DFT results

crystal & symmetry & system & theory & theoretical energy gap [eV] & experiment \\
\hline
BrClLi₂ & P-4m2 & at a pressure of 2 GPa & LDA & 5.06 & - \\
CuGa₂Pd & Fm-3m & - & sX-LDA & 0.00 & - \\
Ag₂CsKTe₂ & P-3m1 & - & LDA & 0.38 & - \\
SeTe₄Zn₅ & R-3m & - & MVS & 0.00 & - \\
AcCs₂LaS₄ & P2/m & - & B3PW91 & 3.88 & - \\
BaGe₆Pt₂Sr & Amm2 & - & HSE06 & 0.00 & - \\
ZnSnP₂ (zinc tin phosphide) & P-4m2 & - & evGW@r2SCAN & 1.48 & ZnSnP2 (I-42d): band gap = 1.45 eV (298 K) \\
PtSe₆Sn₂ & P-31m & +1.5% biaxial strain in (0001), no Poisson relaxation & MN15-L & 1.11 & - \\
FeRuSiZr & Imm2 & - & r2SCAN & 0.62 & - \\
Mo₂NiRu & P4/mmm & - & revTPSS & 0.00 & - \\
Al₂AuNiTi₂ & P-6m2 & - & HSE06 & 0.00 & - \\
HgPb₄S₅ & I4 & - & mTASK & 0.98 & - \\